bare monoclinic HfO2(001), surface Hf atom (bonded to 6 O, and to F of the adsorbate; 1.1 Å below the adsorbate-free surface's top heavy atom) beside reacted WF6 (split into F5OW (with O from the slab, on Hf) and F (on Hf)), coverage 0.95 per nm² | HSE06 ΔSCF on r2SCAN+rVV10 geometries (remark: its lab check passed, but had no case like this; the surface is metastable, as it has a lower form; its calibration, in a metal, may not carry over; other products may be lower; less sure for a transition metal in a compound) | Hf 4f7/2 BE (vs. E_vac of the adsorbate-free surface, one-point calibration to experiment): 21.96 eV